We ran r2SCAN on Zr at the coincidence-site interface formed by joining Mo(110) to Ru(0001) (lowest-energy site, 1 solute atom per 1.05 nm², 15:16 coincidence of surface unit cells, 24.7° in-plane rotation, Ru strained by 3% and 0.9%) (remark: an idealized interface, with no sites tried inside the Ru) and found that its shortest Zr-Ru distance from the solute is 2.62 Å, its shortest Zr-Mo distance from the solute is 2.79 Å, its Bader charge of the Zr solute is 1.35 e and its Voronoi volume of the Zr solute is 16.8 Å³.